Compound & Symmetry & Case & Method & Remark & Result \\
\hline
hexagonal La$_{2}$O$_{3}$ & P$\bar{3}$m1 & pair made of substitutional Zr on the La site and substitutional Y on the La site, charge 0, spin 1/2, about Cs symmetry, nucleus: La with 7 O at 2.38 to 2.68 Å, 4.0 Å from the atom with the most spin, mean of 2 alike & r2SCAN on HSE06 geometries & this charge is never the stable one; the isotropic part lacks core polarization & isotropic HFCC for lanthanum-139 15.2 MHz; b(¹³⁹La) (A∥ = a$_{iso}$ + 2b) 0.46 MHz \\
ligand-exchange intermediate for SnCl$_{2}$(g) + BBr$_{3}$(g) → SnBrCl(g) + BBr$_{2}$Cl(g) & - & singlet spin state, old bonds retained alongside the new & ωB97X-D3(BJ) & - & Sn–Cl distance (bond broken in the reaction) 2.66 Å; Mayer bond order of the reaction's scissile Sn–Cl bond 0.45; B–Br distance (bond broken in the reaction) 2.10 Å; Mayer bond order of the reaction's scissile B–Br bond 0.88; Sn–Br distance (bond formed in the reaction) 2.73 Å; Mayer bond order of the Sn–Br bond formed in the reaction 0.54 \\
atomic F adsorbed on Al-terminated Al$_{3}$Ta(110) precovered with 8.6 F per nm² & - & 1.4 nm² surface supercell & r2SCAN+rVV10//rev-vdW-DF2 & the same calculation in rev-vdW-DF2 missed its lab check on clean surfaces; the surface itself rearranges & E$_{ads}$ (negative if bound) -5.56 eV; ΔE$_{ads}$ relative to the clean surface (positive = weaker adsorption) -0.14 eV \\
bare RuAl(110) & - & ordered monolayer of the carboxylic acid C19H38O2 (R-COOH → RCOO* + ½ H2, R = octadecyl), 3.99 molecules per nm², 1 per cell & rev-vdW-DF2 & this kind of calculation missed its lab check; r2SCAN+rVV10's magnetism here may be an artefact; such changes were mostly too negative & work function shift ΔΦ on coating -1.44 eV \\
the reaction CH3OH* → CH3O* + H* on Mo(110) precovered with 1.8 CH2CHCHCH2 per nm² & - & 1.12 nm² cell & harmonic transition-state theory on r2SCAN+rVV10//rev-vdW-DF2 & the same calculation in rev-vdW-DF2 missed its lab check on clean surfaces' barriers; the layer has a lower arrangement that the search missed; any barrier to entering the layer is left out & log10(s$_{r}$) at 300 °C, with s$_{r}$ the reactive sticking coefficient without blocking by the layer 0.0 \\
As-for-Se substitution in a freestanding 1T-phase SnSe$_{2}$ monolayer & - & - & r2SCAN+rVV10 + SOC & one charge is never the lowest in HSE06 (negative U); such values missed their lab check & trap level E$_{t}$ − E$_{v}$ (-1/0) 0.55 eV; trap depth E$_{c}$ − E$_{t}$ (-1/0) 0.53 eV; vacuum-aligned ε(0/-1) -5.74 eV \\
amorphous LaAlO3 & - & reaction Al-O + CH3OH → Al-OCH3 + H-O of one molecule with one Al-O bond, at one 1.72 Å bond picked as typical, with the attacked Al bonded to 4 O, and the leaving O to 1 Al and 2 La at angles of 127° and 127° to the bond & r2SCAN+rVV10 & a learned potential made the glass; other bonds change too; the molecule splits at another bond first; the attacked bond doesn't fully break & reaction-energy zero-point correction ΔZPE (free gas and pristine glass as reference) 0.13 eV \\
clean wurtzite ZnO(10$\bar{1}$0) & - & surface Zn atom (bonded to 3 O, and to N of the adsorbate; 0.1 Å above the adsorbate-free surface's top heavy atom; one of 2 alike) beside the adsorbed product of the step SiH2(NEt2)2 → SiH2(NEt2)* + NEt2*, surface concentration Γ = 0.75 nm⁻² & PBEsol ΔSCF on r2SCAN+rVV10 geometries & its lab check passed, but had no case like this; the product may have lower forms & XPS chemical shift of Zn 2p3/2 from the substrate component 0.00 eV \\
indium substituting for hafnium near the interface of amorphous HfO$_{2}$ on amorphous In$_{3}$GaZn$_{2}$O$_{8}$ & - & 0.0 Å deep in the a-In$_{3}$GaZn$_{2}$O$_{8}$ layer measured from interface 1, bonded to 6 O & HSE06 & one site in one model & net magnetic moment (spin only) in charge state -1 0.00 Bohr magnetons; minimum bond length at the In atom (In–O bond), charge state -1 2.077 Å; IAO charge on the indium atom (q = -1) 1.16 e \\
HfO$_{2}$ with the monoclinic P21/c structure and dual cation substitution by Y (12.5%) and W (6.25%) & - & zero pressure, one Hf$_{26}$Y$_{4}$W$_{2}$O$_{64}$ SQS & r²SCAN & not checked against measurements & shortest axis of the pseudocubic unit cell 5.146 Å; second-longest pseudocubic lattice parameter 5.204 Å; longest pseudocubic lattice parameter 5.320 Å \\
freestanding HfO$_{2}$ membrane with (001) faces and 6 cation layers, derived from the monoclinic P21/c polymorph & - & 2×1 lateral cell (53 Å²), no adsorbates, 1 substitutional Zr at Hf sites, dopants in the subsurface cation layer & one-shot HSE06 on r2SCAN+rVV10 orbitals and geometries & not checked against measurements & solution energy (taking up monoclinic ZrO2 and giving off monoclinic HfO2) -0.010 eV per Zr \\
monoclinic ZrO$_{2}$($\bar{1}$11) bearing 2.3 terminal OH, 2.3 bridging OH and 2.3 H$_{2}$O per nm² (hydroxylated) & - & reaction O-H* + MoO2Cl2 → O-MoO2Cl* + HCl (first ligand exchange), 1.33 nm² surface cell & r2SCAN+rVV10 & other bonds change too & ΔZPE (separated reactants → separated products) -0.11 eV \\
a-In-Ga-O (cation ratio In:Ga = 1:1) & - & O atom (bonded to 1 In and 2 Ga; 3.46 Å from the defect) at an O vacancy with one H 2.5 Å away (charge -1; as H on metal; the missing O was bonded to 3 In; the metals nearest to the vacant site are In at 1.6 Å, In at 1.9 Å, In at 2.2 Å, Ga at 3.2 Å and In at 3.5 Å) & r²SCAN & such values missed their lab check; a learned potential made the glass; metals trap two of the electrons, and in HSE06 such forms are almost never as stable as charge +1 & ¹⁷O quadrupolar coupling constant C_Q 6.45 MHz; electric field gradient asymmetry parameter 0.12 \\
a-In-Zn-O (cation ratio In:Zn = 5:1) & - & In atom (bonded to 6 O; 3.87 Å from the defect) at an O vacancy with one H 4.1 Å away (charge +1; as H on metal; the missing O was bonded to 4 In; the metals nearest to the vacant site are In at 2.2 Å, In at 2.3 Å, In at 2.5 Å, In at 2.7 Å and Zn at 2.9 Å) & LAK on r2SCAN geometries & such values missed their lab check, which had only other elements; a learned potential made the glass; the sign means little, as η is near 1 & QCC C_Q for In-115 -214 MHz \\
N on Si's site with added H near the interface of pseudomorphic Si0.5Ge0.5 on Si(001) & - & 3.1 angstroms inside the silicon from interface 1 & HSE06 & one site in one model; shallow levels aren't counted & defect charge q stable over the whole Si$_{0.5}$Ge$_{0.5}$ bandgap 0.00 e \\
Ni in place of one Ti atom in the top plane of the Ti(0001) surface & - & - & rev-vdW-DF2 & magnetic, but relaxed without spin & height of Ni relative to the top atomic plane of the clean surface -0.30 Å; off-site relaxation distance of nickel 0.56 Å; minimum Ni–Ti interatomic distance 2.45 Å; net charge on nickel (Bader partitioning) -1.38 e; max. host atom displacement 0.11 Å \\
single gold adatom at the B-type step edge, with its triangular microfacet, on zinc (0001) & - & - & transition-state theory on r2SCAN+rVV10 & this method missed its lab check on barriers; the adatom is metastable, as it's lower once it enters or rearranges the surface; the prefactor is assumed, and may be tenfold off; only a scale, as the barrier is under 3 kT & single-path rate of adatom descent at the step via atomic exchange at 25 °C 4.2e+11 s⁻¹; single-path rate of adatom descent at the step via atomic exchange at 100 °C 5.2e+11 s⁻¹; single-path rate of adatom descent at the step via atomic exchange at 250 °C 6.8e+11 s⁻¹; single-path rate of adatom descent at the step via atomic exchange at 400 °C 7.8e+11 s⁻¹ \\
bare MgO(100) & - & surface Mg atom (bonded to 5 O, and to F of the adsorbate; 0.2 Å above the adsorbate-free surface's top heavy atom; one of 2 alike) beside reacted NF3 (split into FN (on Mg and O) and 2 × F (on Mg)), coverage 0.71 per nm² & r2SCAN+rVV10 & other products may be lower & smallest bonded Mg–O distance 1.96 Å; largest bond length d(Mg–O) 2.37 Å; r(Mg_surf–F_ads) 1.89 Å \\
gas-phase ion-pair formation e⁻ + Co(CO)(NO)(NMe3) → Co(CO)(NMe3)⁺ + NO⁻ + e⁻ & - & - & ωB97M-V//ωB97X-D3(BJ) & not checked against measurements; spin-contaminated & thermochemical threshold at 0 K 7.00 eV \\
BN & F-43m & O on N's site next to a vacancy of B, charge 0, spin 1, about C3v symmetry, nucleus: O with 3 B at 1.53 Å, part of the defect, 2.8 Å from the atom with the most spin & HSE06 & - & N$_{p}$↑ − N$_{p}$↓ in the atom's PAW sphere 0.001 electrons \\
Ge(100)-(2×1), with one OH and one H on each dimer, and every OH on the same side of the row & - & etch step (*Ge)2(*GeH)Ge(OH) + HBr(g) → (*Ge)2GeBr(OH) + *GeH2 (HBr breaking the Ge-Ge dimer bond), at the Ge that starts bonded to O at 1.80, Ge at 2.44, Ge at 2.45 and Ge at 2.51 Å, whose 2.51 Å bond breaks, 1.28 nm² cell & HSE06-D3(BJ)//r2SCAN+rVV10 & r2SCAN+rVV10 missed its lab check on barriers; a higher saddle may lie on the way; a proton is already shared or passed in the adsorbed state & E$_{a}$ (from the adsorbed state) 1.74 eV \\
ZnInGaO$_{4}$ & R3m & substitutional Ba on the Ga site & DD-RSH-CAM & the carriers may be the host's own; a charge may not be stable; the host's gap may be too wide; this method missed its lab check & trap level E$_{t}$ − E$_{v}$ (0/+1) 1.66 eV; trap depth E$_{c}$ − E$_{t}$ (0/+1) 2.82 eV \\
hydroxylated (101) face of α-cristobalite SiO$_{2}$ with 4.9 OH nm⁻² present as single silanols & - & band of the Si-O stretch of OH bonded to Si (mixed with the bend of OH bonded to Si; motion of the slab's own bonds; 2 modes per cell) at the reacting site after the step O-Mo(NMe2)3* → O-MoH(NMe2)2* + MeN=CH2 (earlier: Mo(NMe2)4 binds at O-H and loses NMe2 as HNMe2), 1.6 nm² supercell & rev-vdW-DF2 & the product may have lower forms & mean bond distance of the stretching bonds 1.635 Å \\
unmodified TiC (100) surface & - & ordered monolayer of the thiol C6H6S (R-SH → RS* + ½ H2, R = phenyl), 2-molecule cell, 4.29 molecules/nm² & r2SCAN+rVV10 on rev-vdW-DF2 geometries & not checked against measurements & ΔE$_{rxn}$ per molecule (vs uncoated surface + gas, negative if favourable) -0.97 eV; work function of the bare surface 4.55 eV \\